[r2SCAN+D3(BJ)] orthorhombic AlInS2Se [Cmc21, #36], under biaxial strain of +3% in the (010) plane: hole effective mass (harmonic mean over directions) = 0.823 m0, energy difference ΔE with respect to the unstrained lattice = 16.32 meV per atom, half-trace of the in-plane stress tensor (compression negative) = 3.647 GPa
[r2SCAN+D3(BJ)] rhombohedral AlAu6 [R-3, #148], external pressure of 20 GPa: V/N = 15 A^3/atom
[HSE06] tetragonal Mg4RbSb3 [P4/mmm, #123]: computed minimum direct band gap = 1.619 eV, hole effective mass (harmonic mean over directions) = 0.537 m0
[r2SCAN+D3(BJ)] Al2STe2 [C2/m]: mean first-shell distance at the Al site = 2.180 angstrom